Simulation summary

PBE gives GaBAs$_2$ [Pmn2$_1$, #31] a heat of formation of 0.0 eV per atom.